r²SCAN gives GaCuPdSc (space group F-43m, cubic) a permittivity at 633 nm (ε1) of -9.0 and a permittivity at 633 nm (ε2) of 11.